Calculated properties

compound; space group; functional; density of states within about 0.4 eV of the Fermi level [states/eV per atom]
Pb3NBi; P63/mmc; LDA; 0.337